Simulation summary

| formula | space group | theory | shortest Rh–Al distance [Å] | shortest Pd–Al distance [Å] | shortest Sc–Rh distance [Å] | shortest Sc–Pd distance [Å] |
|---|---|---|---|---|---|---|
| Sc2RhPdAl4 | Amm2 | r²SCAN | 2.51 | 2.52 | 2.67 | 2.71 |